Simulation summary

We ran r2SCAN on the Ag interstitial in rutile MgF2 (remark: the guest may have taken a host atom's site) and found that its Bader charge of the Ag atom (defect charge +2) is 1.26 e, its Bader charge of the Ag atom (defect charge +1) is 0.74 e and its Bader charge of the Ag atom (defect charge -1) is -0.65 e.